First-principles data

[B3LYP-D4/C-PCM] oxidation of the Ge–Si linkage in the SiGe model compound GeF₃–SiH₃ with AcOOH in H2O, 3 further explicit waters, etchant at 1 mol/L, multistep oxidation (remark: this method missed its lab check; ωB97M-V's barriers for Ge and SiGe are far above those from measured etch rates): free energy rise between the two structures that determine the ωB97M-V barrier (25 °C) = 50.8 kJ mol⁻¹